Q: What does HSE06 (partly with r²SCAN force constants) + T-matrix and Boltzmann transport give for Cu on B's site in BN (F-43m) (charge -1, 1 unpaired electron, no free-carrier scattering, 1e20 defects/cm³) (remark: the same calculation in r2SCAN missed its lab check on dopants that give free carriers; the defect's scattering is probably a little low; leaves out scattering by the defect's spin or reorientation; rough, as its electronic state depends on the k-points; the force constants are rough)?
A: The phonon thermal conductivity at 200 K is 396 W/mK, the phonon thermal conductivity at 400 K is 243 W/mK and the phonon thermal conductivity at 600 K is 221 W/mK.

Q: What does r²SCAN + Kubo-Greenwood on PBEsol geometries give for randomly placed Ni atoms on Ru sites in RuAl (Pm-3m) (2.8 per 100 lattice sites, or 6% of the Ru sites, atoms at rest, averaged over directions)?
A: The residual resistivity ρ0 is 6.0 micro-ohm cm and the residual electrical resistivity normalized by defect concentration is 2.1 μΩ cm per % of sites.

Task: estimate the optB86b-vdW on r²SCAN geometries result for Ir on Nb's site in NbSi2 (P6222) (rich limits set by the pure elements or spontaneous vacancies, ignoring other compounds) (remark: not checked against measurements).
Answer: dissolution energy of Ir from bulk Ir (Nb-rich) 1.22 eV and dissolution energy of Ir from bulk Ir (Si-rich) -0.38 eV

Task: estimate the ωB97M-V/C-PCM//B3LYP-D4 result for the wet-etch step in which aqueous OH⁻ breaks the In-P bond of the InP cluster model InCl2(H2O)-PH2 (microsolvated by 3 additional H2O, c(etchant) = 1 mol/L, bond hydrolysis) (remark: this method missed its lab check; includes the metal's uptake of water; the metal may hold too few waters).
Answer: Gibbs free energy of the product complex relative to the separated reactants at 25 °C -44.8 kJ mol⁻¹

Q: What does HSE06 on r²SCAN geometries give for a Ga atom (with a share of the trapped electrons; neighbours O at 1.80 and 1.90 Å; H at 2.14 Å; nearest metal Zn at 2.35 Å; 1.85 Å from the defect) at an O vacancy holding one H (charge -1; as H on metal; the missing O was bonded to 2 Ga and 1 Zn; nearest metals Ga at 1.8 Å, Ga at 1.8 Å, Zn at 2.4 Å, Zn at 3.0 Å and Zn at 3.3 Å) in amorphous gallium zinc oxide with an atomic Ga:Zn ratio of 1:1 (remark: such values missed their lab check; a learned potential made the glass; metals trap two of the electrons; the sign means little, as η is near 1)?
A: The ⁷¹Ga quadrupole coupling constant (C_Q) is -52.5 MHz and the EFG tensor asymmetry is 0.95.

Q: What does DFT (LDA) give for strontium and silicon co-doped AlN, hexagonal BN-like polymorph with planarity enforced, 4.17% and 4.17% of cation sites respectively (stress-free, Al44Sr2Si2N48 SQS supercell, one configuration) (remark: the same calculation in HSE06 missed its lab check)?
A: The theoretical E_gap (counting any defect levels) is 3.0 eV.

Q: What does transition-state theory on rev-vdW-DF2//r²SCAN+rVV10 give for the reaction AlCl3 → AlCl2* + Cl* (dissociative adsorption) on adsorbate-free TiN(100) (1.16 nm² slab cell) (remark: r2SCAN+rVV10 missed its lab check on barriers; its electronic state is in doubt)?
A: The log10 of the rate coefficient in s⁻¹ for crossing the barrier out of the adsorbed state at 100 °C is -2.8, the log10 of the rate coefficient in s⁻¹ for crossing the barrier out of the adsorbed state at 200 °C is 0.5, the log10 of the rate coefficient in s⁻¹ for crossing the barrier out of the adsorbed state at 300 °C is 2.6 and the log10 of the rate coefficient in s⁻¹ for crossing the barrier out of the adsorbed state at 400 °C is 4.1.

Task: estimate the rev-vdW-DF2 result for Ni(dmap)2 adsorbed on Al/Ni-terminated NiAl(110) precovered with 21.9 Ni per nm² (1.64 nm² cell, dmap: 1-dimethylamino-2-propoxide).
Answer: longest C-N bond length in the adsorbate 1.48 Å

Task: estimate the DFT (r2SCAN) result for an additional atom of silicon in nickel disilicide (NiSi2) (Fm-3m) (occupying a Ni site after displacing its Ni atom) (remark: the real crystal may never be dilute in its defects; another form may be the real one).
Answer: point-defect relaxation volume from a 192-site supercell calculation 26.5 Å³, nearest defect atom–Ni distance 2.10 Å and QTAIM charge of the Si defect atom 0.77 e

Task: estimate the rev-vdW-DF2 result for atomic N on the Ru(10-11) surface (1.5 N atoms/nm², most stable site) (remark: this method missed its lab check on pure metals).
Answer: energy of adsorption per nitrogen atom from NH3 gas with 3/2 H2 gas given off (negative for an exothermic process) -0.35 eV

Q: What does r²SCAN with semicore states give for an O atom (bonded to 4 Zn at 1.93 to 2.20 Å) in amorphous indium gallium zinc oxide with an atomic ratio of In:Ga:Zn = 1:3:6 (no defects, quench #6) (remark: such values missed their lab check; a learned potential made the glass; the sign means little, as η is near 1)?
A: The oxygen-17 quadrupolar coupling C_Q is -1.23 MHz.

Q: What does HSE06 ΔSCF on r²SCAN+rVV10 geometries give for a C atom (bonded to 2 H, C and Zn) of intact adsorbed ZnEt2 on bare a-Al2O3 surface (adsorbate coverage of 0.90 per nm²) (remark: not checked against measurements; one small patch, and a learned potential made the glass; at best metastable, as a reacted form is lower; a bond of the surface opens)?
A: The C 1s core-level shift vs. C bonded to 2 H, C and Zn in gas-phase ZnEt2 is -0.53 eV.

Task: estimate the LAK on r²SCAN geometries result for an O atom (bonded to 2 In and 1 Ga; 2.95 Å from the defect) at interstitial H (charge +1; as a hydroxyl; nearest metals Ga at 2.3 Å, Ga at 2.4 Å, In at 2.8 Å, Ga at 3.0 Å and Ga at 3.0 Å) in amorphous indium gallium oxide with an atomic In:Ga ratio of 1:2 (remark: such values missed their lab check; a learned potential made the glass).
Answer: oxygen-17 quadrupolar coupling C_Q -4.36 MHz

Q: What does r²SCAN on r²SCAN+rVV10 geometries give for the reaction B-O + HCl → B-Cl + H-O of one molecule with one B-O bond in BSG oxide with a 4:15 B-to-Si atomic ratio (simulation cell Si30B8O72) (for one 1.37 Å B–O bond chosen for a low-energy transition state, attacked B bonded to 3 O, leaving O bonded to 1 B and 1 Si with a bond angle of 130°) (remark: barely checked against measurements; the glass is a bond-switching model; probably about 0.2 eV too low, to judge by coupled cluster on molecules; the attacked bond doesn't fully break)?
A: The relative TS energy ΔETS (w.r.t. the gas-phase reactant and guest-free glass) is 0.67 eV and the ETS − E(lowest state of the molecule beside the bond) is 0.91 eV.

Task: estimate the LDA on r²SCAN+rVV10 geometries result for a shorted capacitor of polar (Pca21) Hf0.5Zr0.5O2 (111) between Pt(111) electrodes (6 cation planes thick, ordered alloy, fcc Pt strained to fit the film, abrupt single-domain model, polarization counted from cubic fluorite, with 1/2 O removed for each outermost cation at its top interface, polarized toward the top interface) (remark: not checked against measurements; an electrode reconstructed; an electrode reconstructed in the reference capacitor; includes any change in the interface's reconstruction).
Answer: uncorrected oxygen removal energy at the stoichiometric interface with respect to O2 at 0 K 2.87 eV per O removed

Q: What does PBEsol on r²SCAN+rVV10 geometries give for a shorted capacitor of monoclinic (P21/c) ZrO2 (001) between O-ended RuO2(100) electrodes (8 cation planes thick, clamped to the polar phase's lattice, twofold axis a along the polar phase's long axis, rutile RuO2 strained to fit the film, abrupt single-domain model) (remark: not checked against measurements; an electrode reconstructed; an energy is sensitive to spin; an electrode reconstructed in the reference capacitor; the film didn't stay polar in the reference capacitor)?
A: The energy relative to the same capacitor with a film that started polar is 13 meV per formula unit.

Q: What does hybrid DFT (HSE06) give for layer-ordered lanthanum-substituted HfO2 in the polar oIII phase (Pca2_1, 12.5 cat.% dopant filling consecutive cation planes in turn normal to a, compensated by V_O on 3.12% of the O sublattice) (mechanically free, Hf28La4O62 cell, monodomain, long axis as 1, polarization as 3, sign of P taken from the fluorite reference) (remark: not checked against measurements)?
A: The C44 is 77 GPa, the C55 is 71 GPa and the C66 is 96 GPa.

Q: What does RPBE//r²SCAN+rVV10 give for the ligand transfer F* + Hacac → acac* + HF, which hands acac to a top Al atom (originally bonded to 5 F) on amorphous AlF3 (1.39 nm² cell) (remark: r2SCAN+rVV10 missed its lab check on barriers; a higher saddle may lie on the way; a lower path may exist; one site of one small amorphous model; the barrier may be largely the molecule's release from another site; the product has a lower form)?
A: The largest cumulative energy rise from any state to a later one on the reaction and desorption pathway is 1.84 eV.

Q: What does PBE0-D3(BJ)//ωB97X-D3(BJ) give for the gas-phase dissociative ionization e⁻ + GeCl3(hfac) → GeCl2(hfac)⁺ + Cl + 2 e⁻ (hfac: hexafluoroacetylacetonato) (remark: not checked against measurements)?
A: The thermochemical threshold at 0 K is 10.27 eV.

Task: estimate the LAK on r²SCAN geometries result for an O atom (bonded to 2 In and 1 Ga; 3.71 Å from the defect) at interstitial H (charge +1; as a hydroxyl; nearest metals In at 2.5 Å, In at 2.7 Å, Ga at 2.7 Å, In at 2.7 Å and In at 2.9 Å) in amorphous indium gallium oxide with an atomic In:Ga ratio of 2:1 (remark: such values missed their lab check; a learned potential made the glass).
Answer: oxygen-17 quadrupolar coupling C_Q 4.28 MHz

Task: estimate the r²SCAN ΔSCF on HSE06 geometries result for a Ga atom (bonded to 2 O at 1.81 to 1.85 Å, 1 N at 2.20 Å and 1 Si at 2.48 Å; 1.3 Å from the defect's centre; 1.4 Å into the amorphous SiO2 from the interface at the N face (000-1) of GaN) at an O vacancy (charge 0; 1.7 Å into the amorphous SiO2 from the interface at the N face (000-1) of GaN) in a stack of SiO2 on the polar planes of GaN (remark: atoms' shifts narrowly missed their lab check; one small model of the interface).
Answer: EB(Ga 2p, with defect) − EB(Ga 2p, same atom without defect) -0.04 eV

Task: estimate the r²SCAN ΔSCF on r²SCAN+rVV10 geometries result for a C atom (in CO; bonded to O, and to 3 Cu of the surface) of the adsorbed product of the step CoCp(CO)2 → Co(C5H5)(CO)* + CO* on bare Cu(111) slab (adsorbate coverage of 1.14 per nm²) (remark: not checked against measurements; not fully relaxed in its magnetic state; the product may have lower forms).
Answer: C 1s binding energy shift vs. C bound to O and Co in gaseous CpCo(CO)2 (adsorbate-free surface's work function added) -2.32 eV, initial-state part of the C 1s shift (relative to C bonded to O and Co in gaseous CoCp(CO)2, after adding the adsorbate-free surface's work function) 1.11 eV and final-state (screening) part of the C 1s shift (relative to C bonded to O and Co in gaseous CoCp(CO)2, after adding the adsorbate-free surface's work function) -3.43 eV

Q: What does r²SCAN on HSE06 geometries give for the B–Ni complex (B(Si)–Ni(i)) in silicon (Si) (charge 0, spin 1/2, about Cs symmetry, nucleus: Si with 4 Si at 2.36 to 2.44 Å and 1 Ni at 2.44 Å, 2.44 Å from the atom with the most spin, mean of 2 alike) (remark: another electronic state than HSE06's)?
A: The integrated spin magnetization in the atom's Voronoi volume is 0.033 electrons.

Task: estimate the HISS result for a Si dangling bond (backed by two Si and one Ge) with added H near the interface of nitrided SiO2 on Si0.75Ge0.25(110) strained to Si (Si0.75Ge0.25 side of interface 1, d = 0.7 Å) (remark: one site in one model; a lower structure may be missing; the same calculation in HSE06 missed its lab check).
Answer: H binding energy at fixed charge state q = 0 (free-atom reference, positive = bound) 3.49 eV, binding energy relative to an isolated H atom (positive if bound) with the Fermi level at the valence band maximum of Si0.75Ge0.25 3.49 eV, hydrogen binding energy referenced to the isolated atom (Fermi energy at the center of the Si0.75Ge0.25 bandgap, positive if favorable) 3.49 eV and H binding energy Eb (free-atom reference, positive if bound, EF at the Si0.75Ge0.25 CBM) 3.35 eV